HSE run on HfSiO4 (space group I41/amd), Ni on Hf's site, charge 0, spin 1, about C1 symmetry, nucleus: O with 1 Si at 1.61 Å, 1 Ni at 2.05 Å and 1 Hf at 2.21 Å, 2.05 Å from the atom with the most spin finished: isotropic ¹⁷O hyperfine coupling a = -24.3 MHz, axial ¹⁷O hyperfine coupling b (A∥ = a + 2b) = -3.57 MHz, quadrupole coupling eQVzz/h of ¹⁷O = 3.31 MHz, field-gradient asymmetry η = 0.67, net spin on the atom (in its Voronoi cell) = 0.032 electrons, net s spin on the atom (in its PAW sphere) = 0.006 electrons
PBEsol on HSE06 geometries run on monoclinic O2Zr (space group #14), vacant oxygen site neighboring gallium substituting for zirconium, charge -2, spin 1/2, on the O site with 3 Zr at a mean 2.09 Å, about C1 symmetry, nucleus: O with 4 Zr at 2.15 to 2.27 Å, 3.98 Å from the atom with the most spin finished: isotropic ¹⁷O hyperfine coupling a = -0.64 MHz, axial ¹⁷O hyperfine coupling b (A∥ = a + 2b) = -2.67 MHz, quadrupole coupling eQVzz/h of ¹⁷O = -0.55 MHz, net spin on the atom (in its Voronoi cell) = 0.033 electrons
DD-PBE0 on HSE06 geometries run on m-HfO2, rhodium interstitial, charge +2, spin 1/2, about Ci symmetry, nucleus: O with 1 Rh at 2.00 Å and 3 Hf at 2.13 to 2.21 Å, 2.0 Å from the atom with the most spin, mean of 2 alike finished: isotropic ¹⁷O hyperfine coupling a = -3.24 MHz, axial ¹⁷O hyperfine coupling b (A∥ = a + 2b) = -3.24 MHz, quadrupole coupling eQVzz/h of ¹⁷O = -4.59 MHz, net spin on the atom (in its Voronoi cell) = 0.011 electrons
PBEsol on HSE06 geometries run on alpha-Al2O3 (space group #167), rhodium substituting for aluminum, charge -2, spin 1, about C3 symmetry, nucleus: O with 3 Al at 1.78 to 1.91 Å and 1 Rh at 2.27 Å, 2.27 Å from the atom with the most spin, mean of 3 alike finished: isotropic ¹⁷O hyperfine coupling a = -33.6 MHz, axial ¹⁷O hyperfine coupling b (A∥ = a + 2b) = -6.21 MHz, quadrupole coupling eQVzz/h of ¹⁷O = 2.12 MHz, net spin on the atom (in its Voronoi cell) = 0.077 electrons